[r2SCAN meta-GGA] Cl/Al(111) at a coverage of 7.3 atoms/nm², recoil ejection of Cl from the surface, chlorine at the very top of the slab, attached through 1 Cl–Al bond, recoiling perpendicularly outward, 0 K, 0.83 nm² cell (remark: this method missed its lab check on differences between elements' cohesive energies): frozen-atom removal energy (to take neutral Cl far away with every atom frozen) = 5.05 eV
[G0W0@ωB97X-D3(BJ)//ωB97X-D3(BJ)] gaseous Ga(NH2), name: amidogallium: binding energy of occupied level 1 (counted from the highest, with levels of like energy grouped) = 9.0 eV
[HSE06 on r²SCAN geometries] low-density amorphous structure of InGaZnO4 at 5.53 grams per cubic centimetre, O atom (bonded to 2 In and 1 Ga; 3.94 Å from the defect) at an O vacancy (charge 0; the missing O was bonded to 2 In and 2 Ga; nearest metals Ga at 1.8 Å, In at 1.9 Å, Ga at 2.4 Å, In at 2.6 Å and Ga at 3.4 Å) (remark: such values missed their lab check; a learned potential made the glass): quadrupole coupling C_Q of ¹⁷O = 5.41 MHz
[RPBE] a single V adatom on bare RuAl(110) (remark: the same calculation in r2SCAN+rVV10 missed its lab check on metal adatoms; functionals disagree on its spin): adsorption energy from the free atom (negative if bound) = -4.496 eV
[RPBE on r²SCAN geometries] intermetallic Ni2Al3 (space group P-3m1, no. 164), gold on the aluminum site (Au_Al), lowest-energy inequivalent site, rich limits bounded by the elemental phases or spontaneous vacancy formation, competing compounds not considered (remark: not checked against measurements): solution energy (Ni-rich, Au from bulk Au) = -0.01 eV, solution energy (Al-rich, Au from bulk Au) = 0.98 eV
[PBE0-D3(BJ)//ωB97X-D3(BJ)] the gas-phase ligand exchange SiF2(CH3)2 + Al(CH3)3 → SiF(CH3)3 + Al(CH3)2F (remark: not checked against measurements): reaction enthalpy at 298 K = -42.5 kJ/mol
[CCSD(T)//ωB97X-D3(BJ)] gas-phase dissociative ionization e⁻ + RuCpEt → RuEt + Cp⁺ + 2 e⁻ (remark: not checked against measurements; a large triples correction; a species has a lower, rearranged form): thermochemical threshold energy at 0 K = 13.00 eV
[ωB97M-V//ωB97X-D3(BJ)] gaseous TiCl2(NEtMe), name: dichloro(ethylmethylamido)titanium (remark: not checked against measurements; unsure, as CCSD(T) disagrees): vertical ionization energy = 7.90 eV
[PBEsol ΔSCF on r²SCAN+rVV10 geometries] bare Si(111), with adatoms and rest atoms (2×2), surface Si atom (bonded to 4 Si; 1.0 Å below the adsorbate-free surface's top heavy atom) beside reacted AlMe2Cl (split into CH3AlCl (on Si) and CH3 (on Si)), coverage 0.65 per nm² (remark: its lab check passed, but had no case like this; the real surface's full reconstruction is left out; other products may be lower): core-level Si 2p3/2 binding energy (from the vacuum level of the adsorbate-free surface, calibrated to one measured line) = 104.61 eV, core-level Si 2p3/2 binding-energy shift (relative to the substrate's own line) = 0.39 eV
[ωB97M-V/C-PCM//B3LYP-D4] HF2⁻-induced cleavage of the Si-C bond of Si(OH)3-C6H5 in water (cluster model of an as-deposited or plasma-treated low-k film), with 3 extra explicit water molecules and 1 M etchant, via an associative route (remark: this method missed its lab check): Gibbs energy barrier at 25 °C (largest rise from the reactants or any minimum reached first) = 127.2 kJ/mol, log10 of the Eyring rate per bond in s⁻¹ (25 °C, 1 mol/L of etchant) = -9.5
[r²SCAN ΔSCF] amorphous In-Ga-Zn-O (In:Ga:Zn = 3:1:1), Ga atom (with a share of the trapped electrons; neighbours O at 1.90, 1.99, 2.02 and 2.04 Å; nearest metal In at 2.85 Å; 1.82 Å from the defect) at an O vacancy (charge 0; the missing O was bonded to 1 In and 2 Ga; nearest metals In at 1.4 Å, Ga at 1.8 Å, Ga at 2.3 Å, In at 3.5 Å and In at 3.5 Å) (remark: not checked against measurements; a learned potential made the glass; it may ionize in a larger cell): core-level Ga 2p binding-energy shift (relative to its element's mean in the defect-free film) = -0.52 eV
[r2SCAN meta-GGA] wurtzite aluminum nitride, phosphorus on the nitrogen site (P_N), net charge +4 e (remark: such values missed their lab check; metastable, as the same atoms form a lower defect; an unsure alignment): initial-state N 1s binding-energy shift from the perfect crystal (one atom 2.2 Å from the defect's centre) = 3.42 eV, initial-state N 1s binding-energy shift from the perfect crystal (one atom 2.4 Å from the defect's centre) = 3.73 eV, initial-state N 1s binding-energy shift from the perfect crystal (one atom 3.0 Å from the defect's centre) = 1.49 eV, initial-state N 1s binding-energy shift from the perfect crystal (mean over 2 atoms 3.1 Å from the defect's centre) = 1.54 eV, initial-state N 1s binding-energy shift from the perfect crystal (one atom 3.3 Å from the defect's centre) = 1.87 eV, initial-state N 1s binding-energy shift from the perfect crystal (one atom 3.4 Å from the defect's centre) = 1.73 eV
[rev-vdW-DF2] Al(N(CH3)2)2(EtCp)_ads → Al(N(CH3)2)(EtCp)_ads + N(CH3)2_ads on the Al/Ir-terminated IrAl (110) surface (remark: this method missed its lab check; an adsorbate's ring lies on the surface, and has nearly left its metal): activation barrier from the adsorbed reactant = 1.09 eV
[PBEsol ΔSCF on r²SCAN+rVV10 geometries] β-Ga2O3 (010) surface without adsorbates, C atom (in C4F5; bonded to F and C, and to O of the surface) of reacted hexafluorobutadiene (split into F (on Ga) and C4F5 (on Ga and O)), θ = 0.73 nm⁻² (remark: not checked against measurements; the surface is metastable, as it has a lower form; other products may be lower; less sure, as electrons probably drifted into a level that the hole pulls down): core-level C 1s binding-energy shift (relative to C bonded to 2 F and C in gaseous C4F6) = -0.87 eV
[HSE06 hybrid DFT] rhombohedral Sb2Te3 (space group R-3m), interstitial P (remark: a lower state may be missing; a charge may not be stable; this method missed its lab check): highest stable charge = 1 e
[ωB97M-V/SMD//B3LYP-D4] transition state in the aqueous oxidation of the Si-H bond of Si-H at a corner of a ten-atom cage cut from silicon and capped with H, as on a (111) face (a cluster model of silicon) by peracetic acid with HF, 3 further explicit waters, etchant at 1 mol/L, its parts already together, one-step oxidation; at this point: Si-O forms, H-O forms, Si-H breaks, O-O breaks and 2 H transfers: Si-H Wiberg bond order (bond to the leaving group) = 0.67, intrinsic atomic orbital charge on the central Si = 0.33 e, intrinsic atomic orbital charge on the leaving H = -0.08 e, Si-O Wiberg bond order (forming bond) = 0.38
[PBEsol ΔSCF on HSE06 geometries] nitrided SiO2/4H-SiC(11-20), C atom (bonded to 1 H at 1.11 Å and 3 Si at 1.94 to 1.99 Å; bonded to the added H; 6.9 Å into the 4H-SiC from the other interface) at interstitial H (charge +1; 7.3 Å into the 4H-SiC from the interface) in a stack (remark: atoms' shifts narrowly missed their lab check; one small model of the interface): core-level C 1s binding-energy shift (relative to the same atom without the defect) = 1.51 eV, initial-state part of the C 1s shift (relative to the same atom without the defect) = 1.53 eV, final-state (screening) part of the C 1s shift (relative to the same atom without the defect) = -0.02 eV
[HISS] wurtzite gallium nitride (space group P6_3mc, no. 186), complex formed by a nitrogen self-interstitial and germanium on the gallium site (N_i–Ge_Ga), overall spin moment 2 μB when the defect charge is +2, 1 μB when it is +1 (remark: the pair isn't bound at some charges; such values missed their lab check): relaxation energy (charge +2, from the geometry of charge +1) = 0.89 eV, Huang Rhys factor (charge +2, from the geometry of charge +1) = 17, effective phonon energy (charge +2, along the +2/+1 configuration coordinate) = 50 meV, relaxation energy (charge +1, from the geometry of charge +2) = 0.95 eV, Huang Rhys factor (charge +1, from the geometry of charge +2) = 17, effective phonon energy (charge +1, along the +2/+1 configuration coordinate) = 53 meV
[harmonic transition-state theory on optB88-vdW//rev-vdW-DF2] the reaction WOCl4* → WCl4* + O* on Si-terminated tetragonal WSi2(112) precovered with 4.8 CH3 per nm², 1.24 nm² cell (remark: the same calculation in rev-vdW-DF2 missed its lab check on clean surfaces' barriers; includes a transfer of charge that depends on the cell, and is probably overstated; may be too fast, as any rise to the separated fragments isn't counted): log10 of the forward rate constant in s⁻¹ (200 °C) = -2.5, log10 of the forward rate constant in s⁻¹ (300 °C) = -0.1, log10 of the forward rate constant in s⁻¹ (400 °C) = 1.7
[DFT (PBEsol)] HfO2 in the tetragonal P42/nmc structure with Y replacing 12.5% of the cations, charge-balanced by vacancies on 3.12% of the O sites, in-plane lattice fixed to the polar phase's (111) plane at -2% biaxial strain, most stable orientation of this phase, one Hf28Y4O62 special quasirandom structure (remark: not checked against measurements; the tetragonal cell is distorted, and is tetragonal only on average): mean optical permittivity = 5.03
[optB88-vdW//rev-vdW-DF2] splitting of surface-bound SiH2Cl2 into adsorbed SiHCl2 and one hydrogen adatom on the silicon-terminated (10-12) face of TaSi2 precovered with 6.5 iodine atoms per square nanometer, A = 1.53 nm² (remark: the same calculation in rev-vdW-DF2 missed its lab check on clean surfaces' barriers; the barrier may be too high, as the path starts above the reactants' lowest state; the layer rearranges into a higher form than its reference, and a lower one may exist; the search may have missed a lower arrangement of the layer; it binds differently on the clean surface): energy of the transition state less that on the clean surface, both relative to the gas = 3.09 eV
[HSE06 hybrid DFT] monoclinic zirconia, complex formed by titanium on the zirconium site and gallium on the zirconium site (Ti_Zr–Ga_Zr), charge 0, spin 1/2, about C1 symmetry, nucleus: Ga with 4 O at 1.90 to 1.99 Å, part of the defect, 2.61 Å from the atom with the most spin (remark: a lower, rearranged state exists; the isotropic part lacks core polarization): isotropic ⁶⁹Ga hyperfine coupling a = -41.0 MHz, axial ⁶⁹Ga hyperfine coupling b (A∥ = a + 2b) = 0.54 MHz
[transition-state theory on HSE06-D3(BJ)//r²SCAN+rVV10 with a ωB97M-V cluster correction] otherwise hydrogen-terminated Ge(001) 2x1 surface, reaction SiHCl3(g) → SiHCl2* + Cl* (dissociative adsorption; SiHCl2 goes to the Ge atom and Cl to the Ga atom) at the two atoms of one dimer (bare Ge and bare Ga), surface supercell of 2.56 nm² (remark: r2SCAN+rVV10 missed its lab check on barriers): log10 of the rate of crossing the barrier in s⁻¹ (from the gas at 1 Torr, per free site, 300 °C) = -1.3, log10 of the rate of crossing the barrier in s⁻¹ (from the gas at 1 Torr, per free site, 400 °C) = -0.9, log10 of the rate of crossing the barrier in s⁻¹ (from the gas at 1 Torr, per free site, 500 °C) = -0.6, log10 of the rate constant of crossing the barrier in s⁻¹ (from the adsorbed state, 300 °C) = 4.6, log10 of the rate constant of crossing the barrier in s⁻¹ (from the adsorbed state, 400 °C) = 5.8, log10 of the rate constant of crossing the barrier in s⁻¹ (from the adsorbed state, 500 °C) = 6.6
[r²SCAN+rVV10] Y2Si2O7 in the amorphous state, one Ne atom, at one cell's bottleneck, in a ring of 2 Y, 3 Si and 5 O atoms, centred 1.22 Å from the nearest atom of the undisturbed glass, closest contact Ne to O 2.34 Å, at the transition state (remark: a learned potential made the glass; bonds of the glass change): Bader charge of Ne = -0.05 e, largest displacement of an atom of the glass = 1.24 Å, strain energy of the glass = 1.33 eV